Computed values

[B3LYP-D4/C-PCM] third transition state in the aqueous cleavage of the Zn-O bond of Zn(OH)(H2O)2-OIn(OH)2(H2O) (a cluster model of an oxide of In, Ga, Zn or Sn, such as IGZO or ITO) by H2O2 (keeping its O-O bond), 3 further explicit waters, etchant at 1 mol/L, a path on which the metal first binds the new group; at this point: Zn-O breaks: length of the Zn–O bond to the leaving group = 2.627 angstrom, magnitude of the imaginary vibrational frequency = 85 cm^-1